Simulation summary

Crystal & Symmetry & Case & Theory & Result \\
\hline
rhombohedral Cd1 Mg2 O5 Zn2 & R3m, no. 160 & neutral O vacancy defect (site 2 of 5), relative to the pure elements, supercell of 30 atoms & SevenNet-0 (machine-learned potential) & E_form 5.85 eV \\
NaYF4 & - & (11-20) film, about 8 Å thick ({110} on the underlying cubic axes) & GGA-PBE & IP 7.35 eV \\